DFT results

Task: estimate the r2SCAN+rVV10 result for the band of the O-H stretch of OH bonded to Si and Sn (one mode per cell) at the reacting site before the step Sn-O-H* + HfCl4 → Sn-O-HfCl3* + HCl (earlier: SnCl4 binds at O-H and loses Cl as HCl, then H2O replaces the grafted group's Cl with OH, releasing HCl (three times)) on α-cristobalite SiO2(101) with 4.9 single silanols per nm² (1.6 nm² cell) (remark: not checked against measurements).
Answer: IR intensity per cell from the dynamic dipole normal to the surface 11 km/mol